Calculated properties

HSE06 run on chalcopyrite AgAlS2 in I-42d, #122 finished: calculated band gap = 3.16 eV [measured: band gap 3.13 eV (chalcopyrite)]
r2SCAN run on Nb4CoSi in P4/mcc finished: magnetic moment = 0.00 μB/atom